When Nd2O2Se (P-3m1) is calculated with r²SCAN, the rms displacement at 298 K (Nd, c) is 0.067 Å, the rms displacement at 298 K (Nd, perpendicular to c) is 0.067 Å, the rms displacement at 298 K (O, c) is 0.077 Å, the rms displacement at 298 K (O, perpendicular to c) is 0.080 Å, the rms displacement at 298 K (Se, c) is 0.071 Å and the rms displacement at 298 K (Se, perpendicular to c) is 0.079 Å. We ran r²SCAN on WNi4 (I4/m) and found that its computed band gap is 0.0 eV. We ran r²SCAN on MAB phase AlMn2B2 (Cmmm) and found that its mean linear thermal expansion (100 K) is 4.7 ppm/K, its mean linear thermal expansion (200 K) is 9.9 ppm/K, its mean linear thermal expansion (300 K) is 12.2 ppm/K, its mean linear thermal expansion (400 K) is 13.4 ppm/K, its mean linear thermal expansion (500 K) is 14.0 ppm/K and its mean linear thermal expansion (700 K) is 14.5 ppm/K. We ran r2SCAN+U on CoCO3 (Pnma) (at 600 K) and found that its lattice thermal conductivity (a) is 3.2 W/(m K), its lattice thermal conductivity (b) is 3.7 W/(m K) and its lattice thermal conductivity (c) is 3.1 W/(m K).